Task: estimate the r²SCAN result for Au₅Ga₂Ge₂ (C2/m).
Answer: average Au Bader charge -0.51 e, average Ga Bader charge 0.72 e and average Ge Bader charge 0.56 e

Q: What does r²SCAN give for Mg₂NiRh₂PdZn₂ (P4̄m2)?
A: The average Mg Bader charge is 1.59 e, the average Ni Bader charge is -0.56 e, the average Rh Bader charge is -1.10 e, the average Pd Bader charge is -0.89 e and the average Zn Bader charge is 0.24 e.

Q: What does r²SCAN+rVV10 give for Fr₄HfS₄ (I4̄2m)?
A: The average Fr Bader charge is 0.80 e, the average Hf Bader charge is 2.06 e and the average S Bader charge is -1.32 e.

Q: What does r²SCAN give for SrSn₂F₆ (C2/c)?
A: The average Sr Bader charge is 1.75 e, the average Sn Bader charge is 1.55 e and the average F Bader charge is -0.81 e.

Q: What does r²SCAN+rVV10 give for KYGe₂Cl₈ (P1̄)?
A: The average K Bader charge is 0.87 e, the average Y Bader charge is 2.19 e, the average Ge Bader charge is 1.20 e and the average Cl Bader charge is -0.68 e.

Task: estimate the r²SCAN+rVV10 result for GeNb2Te4 (P21/c).
Answer: average Ge Bader charge -0.20 e, average Nb Bader charge 1.11 e and average Te Bader charge -0.51 e

Q: What does r²SCAN give for Y₂AlSn (P2₁/m)?
A: The average Y Bader charge is 1.52 e, the average Al Bader charge is -0.89 e and the average Sn Bader charge is -2.15 e.

Task: estimate the r²SCAN+rVV10 result for C₈H₁₂CuN₁₈O₆ (P1̄).
Answer: average Cu Bader charge 1.22 e, average C Bader charge 0.57 e, average O Bader charge -0.58 e, average N Bader charge -0.30 e and average H Bader charge 0.25 e